With r2SCAN's bands fitted to HSE06's (with spin-orbit coupling), we obtain for Sn2P2Se6 (R-3, rhombohedral) (temperature: 600, bands: hse06, carriers: holes, doping: 19) a HSE06 band gap of the underlying bands, including spin–orbit coupling of 1.66 eV. Calculations on GaAs with r2SCAN's bands fitted to HSE06's (with spin-orbit coupling) yield a HSE06 band gap of the underlying bands, including spin–orbit coupling of 1.26 eV. Calculations on Sn3As4 (P-43m) (temperature: 900, bands: hse06, carriers: holes, doping: 19) with r2SCAN's bands fitted to HSE06's (with spin-orbit coupling) yield a HSE06 band gap of the underlying bands, including spin–orbit coupling of 1.09 eV. Calculations on Se2S (P21/c, monoclinic) (temperature: 900, bands: hse06, carriers: electrons, doping: 19) with r2SCAN's bands fitted to HSE06's (with spin-orbit coupling) yield a HSE06 band gap of the underlying bands, including spin–orbit coupling of 2.60 eV. Calculations on NaAgSbAs (Pna21, orthorhombic) (temperature: 900, bands: hse06, carriers: electrons, doping: 19) with r2SCAN's bands fitted to HSE06's (with spin-orbit coupling) yield a HSE06 band gap of the underlying bands, including spin–orbit coupling of 0.71 eV. Calculations on BaSn7S8 (Cm) (temperature: 600, bands: hse06, carriers: holes, doping: 19) with r2SCAN's bands fitted to HSE06's (with spin-orbit coupling) yield a HSE06 band gap of the underlying bands, including spin–orbit coupling of 1.43 eV. With r2SCAN's bands fitted to HSE06's (with spin-orbit coupling), we obtain for InSnAsSe (R3m, rhombohedral) (temperature: 300, bands: hse06, carriers: electrons, doping: 19) a HSE06 band gap of the underlying bands, including spin–orbit coupling of 0.51 eV. With r2SCAN's bands fitted to HSE06's (with spin-orbit coupling), we obtain for YInN2 (R-3m, rhombohedral) (temperature: 600, bands: hse06, carriers: holes, doping: 19) a HSE06 band gap of the underlying bands, including spin–orbit coupling of 2.69 eV. With r2SCAN's bands fitted to HSE06's (with spin-orbit coupling), we obtain for InSbSe (Pnma, orthorhombic) (temperature: 600, bands: hse06, carriers: electrons, doping: 19) a HSE06 band gap of the underlying bands, including spin–orbit coupling of 1.39 eV. Calculations on 2H-BaNiO3 (P63/mmc, hexagonal) (temperature: 600, bands: hse06, carriers: electrons, doping: 19) with r2SCAN's bands fitted to HSE06's (with spin-orbit coupling) yield a HSE06 band gap of the underlying bands, including spin–orbit coupling of 3.20 eV. Calculations on Na2MgSi (P63/mmc) (temperature: 600, bands: hse06, carriers: holes, doping: 19) with r2SCAN's bands fitted to HSE06's (with spin-orbit coupling) yield a HSE06 band gap of the underlying bands, including spin–orbit coupling of 0.32 eV. With r2SCAN's bands fitted to HSE06's (with spin-orbit coupling), we obtain for Hg4As3P5 (P1) (temperature: 600, bands: hse06, carriers: holes, doping: 19) a HSE06 band gap of the underlying bands, including spin–orbit coupling of 1.38 eV. With r2SCAN's bands fitted to HSE06's (with spin-orbit coupling), we obtain for Se8S (C2) a HSE06 band gap of the underlying bands, including spin–orbit coupling of 1.96 eV. With r2SCAN's bands fitted to HSE06's (with spin-orbit coupling), we obtain for PbSb2Te4 (R-3m, rhombohedral) (temperature: 600, bands: hse06, carriers: holes, doping: 19) a HSE06 band gap of the underlying bands, including spin–orbit coupling of 0.12 eV. Calculations on AgInTe2 (I-42d) with r2SCAN's bands fitted to HSE06's (with spin-orbit coupling) yield a HSE06 band gap of the underlying bands, including spin–orbit coupling of 0.78 eV. With r2SCAN's bands fitted to HSE06's (with spin-orbit coupling), we obtain for ordered Bi2Te2.5S0.5 (R-3m, rhombohedral) (temperature: 300, bands: hse06, carriers: electrons, doping: 19) a HSE06 band gap of the underlying bands, including spin–orbit coupling of 0.19 eV. Calculations on NbTeI3 (P2/c, monoclinic) (temperature: 600, bands: hse06, carriers: electrons, doping: 19) with r2SCAN's bands fitted to HSE06's (with spin-orbit coupling) yield a HSE06 band gap of the underlying bands, including spin–orbit coupling of 1.19 eV. With r2SCAN's bands fitted to HSE06's (with spin-orbit coupling), we obtain for AgBeAuSiTe4 (I-4, tetragonal) (temperature: 600, bands: hse06, carriers: electrons, doping: 19) a HSE06 band gap of the underlying bands, including spin–orbit coupling of 1.12 eV. Calculations on SrCaPbSe3 (I4mm) (temperature: 600, bands: hse06, carriers: electrons, doping: 19) with r2SCAN's bands fitted to HSE06's (with spin-orbit coupling) yield a HSE06 band gap of the underlying bands, including spin–orbit coupling of 1.20 eV. With r2SCAN's bands fitted to HSE06's (with spin-orbit coupling), we obtain for LiMoO2 (P-1, triclinic) (temperature: 900, bands: hse06, carriers: electrons, doping: 19) a HSE06 band gap of the underlying bands, including spin–orbit coupling of 1.81 eV. With r2SCAN's bands fitted to HSE06's (with spin-orbit coupling), we obtain for Cu7AgP16 (P1, triclinic) (temperature: 600, bands: hse06, carriers: holes, doping: 19) a HSE06 band gap of the underlying bands, including spin–orbit coupling of 1.49 eV. Calculations on CaPb4Se5 (I4/mmm, tetragonal) (temperature: 600, bands: hse06, carriers: holes, doping: 19) with r2SCAN's bands fitted to HSE06's (with spin-orbit coupling) yield a HSE06 band gap of the underlying bands, including spin–orbit coupling of 0.50 eV. Calculations on ordered Sn0.5Ge0.5Se (R3m, rhombohedral) (temperature: 900, bands: hse06, carriers: holes, doping: 19) with r2SCAN's bands fitted to HSE06's (with spin-orbit coupling) yield a HSE06 band gap of the underlying bands, including spin–orbit coupling of 0.46 eV. With r2SCAN's bands fitted to HSE06's (with spin-orbit coupling), we obtain for ordered Sn3As3.5P0.5 (C2, monoclinic) (temperature: 900, bands: hse06, carriers: holes, doping: 19) a HSE06 band gap of the underlying bands, including spin–orbit coupling of 1.16 eV.